{"compound": "hexagonal close-packed osmium", "system": "+1% [11-20] uniaxial strain", "method": "PET-OMat-S (machine-learned potential)", "remark": "without LO-TO splitting", "highest zone-center phonon frequency [cm-1]": 205}